Calculated properties

Q: What does ωB97X-D3(BJ) give for the gas-phase ligand exchange Cu(P(CH3)3)(acac) + Zn(C2H5)2 → Cu(P(CH3)3)(C2H5) + Zn(C2H5)(acac) (acac: acetylacetonate)?
A: The Cu-C distance (new bond in the first product) is 1.95 Å, the Cu-C Mayer bond order (new bond in the first product) is 1.00, the Hirshfeld charge on the Cu in the first product is 0.19 e, the Zn-O distance (new bond in the second product) is 1.95 Å, the Zn-O Mayer bond order (new bond in the second product) is 1.01 and the Hirshfeld charge on the Zn in the second product is 0.51 e.